Crystal & Space group & Case & Method & Result \\
\hline
Mn$_2$Co$_2$SbAs & #115 & (1,1) superlattice & optB86b-vdW & density of states N(E) averaged over approximately E$_F$ ± 0.4 eV 0.591 states/eV per atom; spin polarization near the Fermi level 81.45 %; maximum site-projected spin moment 3.348 μB \\
ZrBr$_2$Cl$_2$ & #2 & (1,1) superlattice & LDA & volume 27.7 Å^3/atom \\
PtPdSiGe & #7 & (2,2) superlattice & PBE & density 10.43 g/cc; average nearest-neighbour interatomic distance 2.472 Å; cell length a 7.251 Å; b 6.188 Å; unit-cell edge length c 5.712 Å; conventional unit-cell parameter β 90.02 ° \\
KLaTiRuO6 & P4/mmm & 2 + 2 superlattice & MACE-MPA-0 (machine-learned potential) & volume 12.5 Å^3/atom \\
PbBi2Te4 & - & sheet, two layers, parallel, Te over Bi & LDA & valence band maximum below the vacuum level 5.35 eV \\
InS & - & sheet & MS2 & CBM depth below vacuum 4.39 eV \\
BaSrCd$_4$As$_4$ & #164 & (1,1) superlattice & GLLB-SC & calculated energy gap 0.72 eV \\
Sr$_2$TiSnO$_6$ & #225 & (1,1) superlattice & PBE & volume 13.0 Å^3/atom \\
HfSTe & - & sheet, 2L, θ = 180°, Te atop Te & MS2 & density of states N(E) averaged over approximately E$_F$ ± 0.2 eV 0.210 states/eV per atom \\
NbSe$_2$ & - & sheet, 2L, parallel orientation, Se eclipsing Se & r²SCAN & WF 5.70 eV \\
Cs$_2$AgAuO$_2$ & #38 & (2,2) superlattice & r²SCAN & harmonic average of the effective mass of holes over crystal directions 0.640 mₑ \\
TaSe2 & - & sheet, two layers, turned 180°, Se over Se & PBE+D3(BJ) & calculated energy gap 0.00 eV \\